Simulation summary

PBEsol gives O substituting for N in InBNSb [R3m] (1 in 7) a ΔE_sub of -1.6 eV. MACE-MPA-0+D3(BJ) (machine-learned potential) gives Pb_{Ga} in cubic gallium(III) nitride (sublattice concentration 1/27) a ΔE_sub of 3.7 eV.